DFT results

| Crystal | Symmetry | System | Method | Remark | Result |
|---|---|---|---|---|---|
| (2×1)-reconstructed Si(100) surface with one Si–NH2 and one Si–H per dimer, all Si–NH2 on the same side of the row | - | surface Si atom (bonded to N and 3 Si; 1.7 Å below the surface's top heavy atom; one of 4 alike) | r2SCAN on r2SCAN+rVV10 geometries | - | Bader charge of Si (ground state) 0.88 e; Bader charge of Si (with the core hole, counting its charge) -0.32 e |
| α-quartz silica | - | defect pair of a fluorine-on-oxygen substitution and a boron-on-silicon substitution, defect charge 0, C1 point symmetry | PBEsol at r2SCAN's lattice | - | mean distance from B to 3 O neighbours (for the defect's B) 1.374 Å; bond length F-Si (at the defect) 1.591 Å |
| 4H-SiC | P63mc | interstitial Mn, in the lowest form on its migration path | HSE06 | the supercell may bias an open shell's anisotropy; not checked against measurements | lowest principal value of the elastic dipole (positive if it expands the crystal) (charge +2, Fermi level at the valence band top) 12.6 eV; middle principal value of the elastic dipole (positive if it expands the crystal) (charge +2, Fermi level at the valence band top) 21.3 eV; highest principal value of the elastic dipole (positive if it expands the crystal) (charge +2, Fermi level at the valence band top) 21.3 eV |
| amorphous InGaZnO4 of low density (4.75 g/cm³) | - | Ga atom (neighbours O at 1.79, 1.83 and 1.88 Å; H at 1.57 Å; nearest metal Ga at 3.00 Å; 1.57 Å from the defect) at interstitial H (charge -1; as H on metal; nearest metals Ga at 1.6 Å, In at 2.3 Å, Zn at 2.7 Å, Ga at 3.0 Å and Ga at 3.0 Å) | LAK ΔSCF on r2SCAN geometries | not checked against measurements; a learned potential made the glass; usually not the lowest form at this charge; includes a lasting rearrangement of the glass; without the cell's charged background, about 0.2 eV higher per unit of positive charge | core-level Ga 2p binding-energy shift (relative to its element's mean in the defect-free film) -0.47 eV |
| Si–N bond rupture upon NH3 attack on the silicon nitride model compound Si(OH)3-NHSiH3 in aqueous media | - | 3 extra explicit H2O, [etchant] = 1 M, associative pathway | ωB97M-V/SMD//B3LYP-D4 | this method missed its lab check; ωB97M-V's Si-N barriers are far below those from measured etch rates | gas-phase electronic part of the Gibbs energy barrier at 25 °C -13.7 kJ/mol; continuum solvation part of the Gibbs energy barrier at 25 °C 18.2 kJ/mol; zero-point part of the Gibbs energy barrier at 25 °C 16.9 kJ/mol; thermal enthalpy part of the Gibbs energy barrier at 25 °C -4.5 kJ/mol; entropic (-TΔS) part of the Gibbs energy barrier at 25 °C 63.9 kJ/mol |
| gas-phase reaction Cr(CO)4 → Cr(CO)3 + CO | - | - | a collision-limit estimate on ωB97M(2)//PBE0-D3(BJ) | not checked against measurements; far from the other functionals; a ground state's spin is unsure | log10 of an upper bound on the high-pressure rate constant in s⁻¹ (200 °C) -8.3; log10 of an upper bound on the high-pressure rate constant in s⁻¹ (300 °C) -3.4; log10 of an upper bound on the high-pressure rate constant in s⁻¹ (400 °C) 0.1 |
| Al substituting for Hf paired with an O vacancy at the 180° domain wall on (100) in polar orthorhombic (Pca2₁) Hf0.5Zr0.5O2 | - | reversal of the tetragonal pattern without a polar-layer shift, cations ordered on alternate planes normal to c, one defect of charge +1 per 51 Å² of wall, at (0, 0, 0) and (-0.25, -0.25, -0.25) of the nonpolar prototype cell, O site in 3-fold coordination | HSE06 on r2SCAN+rVV10 geometries | not checked against measurements; the defect changes its form as the wall passes; the defect's form is only metastable; uncorrected for its images' field, which can attract the wall | size of its energy difference between the two domains 0.227 eV |
| β-ZrF4 (100) surface | - | ligand transfer F* + CCl4 → Cl* + CFCl3, which hands Cl to a top Zr atom (originally bonded to 6 F), 1.54 nm² slab cell | ωB97M-V//r2SCAN+rVV10 | not checked against measurements | adsorption energy before reaction (negative if bound) -0.54 eV; reaction energy (from the separated reactants to the separated products) 0.06 eV; reaction energy (from the separated reactants to the adsorbed products, before desorption) -0.14 eV; desorption energy of the gaseous product 0.20 eV |
| β-ZrF4 (100) surface | - | reaction Zr* + 4 F* + 3 CF3COOH(g) → Zr vacancy + ZrF(CF3COO)3(g) + 3 HF(g) at a top Zr atom (originally bonded to 6 F), 1.54 nm² slab cell | HSE06-D3(BJ)//r2SCAN+rVV10 | r2SCAN+rVV10 missed its lab check on which materials etch | overall reaction energy per atom removed 3.74 eV |
| gaseous Al(CH2SiMe3)Cl2 | - | name: dichloro(trimethylsilylmethyl)aluminium | binary-encounter-Bethe (BEB) theory on Hartree-Fock orbitals with an ωB97M-V threshold | not checked against measurements | electron-impact ionization rate coefficient (Maxwellian electrons, kT = 2 eV) 3.5e-16 m³/s; electron-impact ionization rate coefficient (Maxwellian electrons, kT = 3 eV) 3.5e-15 m³/s; electron-impact ionization rate coefficient (Maxwellian electrons, kT = 5 eV) 2.7e-14 m³/s; electron-impact ionization rate coefficient (Maxwellian electrons, kT = 10 eV) 1.5e-13 m³/s |
| SiBr4* dissociation to SiBr3* + Br* over Si-terminated HfSi(210) (lattice constants b < c < a) | - | - | rev-vdW-DF2 | not checked against measurements | reaction energy (each species adsorbed separately) -2.45 eV |
| one zirconium atom on an unsupported, defect-free monolayer of GaS | - | - | RPBE on r2SCAN+rVV10 geometries | the same calculation in r2SCAN+rVV10 missed its lab check; the atom pulls one of the sheet's from its place; a lower state that displaces an atom of the sheet isn't counted | binding energy (at its deepest site, against the free atom, positive if bound) 2.95 eV |
| clean (110) surface of tungsten | - | reaction HfCp(NMe2)3 → C11H22HfN3* + H* (by C-H scission; HfCp(NMe2)3 = (cyclopentadienyl)tris(dimethylamido)hafnium) at a full inhibitor layer of 1,3-dimethylimidazol-2-ylidene (bound by IMe → C5H7N2* + ½ H2; 3.4 per nm²), surface cell area 1.48 nm², p = 10 Pa | transition-state theory on r2SCAN+rVV10 | not checked against measurements; a product has no bond to the surface, and might desorb; an unconfirmed saddle; with estimated vibrations | log10 of the reverse rate constant in s⁻¹ (250 °C) 3.2 |
| CN adsorption on Si-terminated MnP-type RhSi(011), axes ordered b < a < c | - | - | optB88-vdW//rev-vdW-DF2 | the same calculation in rev-vdW-DF2 missed its lab check | formation energy (against CH4(g), NH3(g) and H2(g)) 2.31 eV |
| Ru (ruthenium) | P63/mmc | In solute atom at the (0001) surface, (01-19) vicinal, no reconstruction, step B (close-packed, triangular microfacet), alternating A/B steps, average terrace width 10.5 Å, first-layer In_Ru at mid-terrace, 1 In/8.1 Å of step | GGA-PBEsol | converged only to about 0.04 eV | change in the work function from the clean surface's -0.09 eV |
| isolated slab with 6 metal-atom layers built from bulk P21/c HfO2 in the (001) orientation | - | 26 Å² surface cell, 1 × (one O swapped for 2 F) on each of the top and bottom faces | r2SCAN+rVV10 | not checked against measurements; the k-mesh can miss a band edge | ionisation energy (mean of both faces) 7.55 eV; electron affinity (mean of both faces) 3.05 eV; calculated band gap (counting any surface states) 4.50 eV |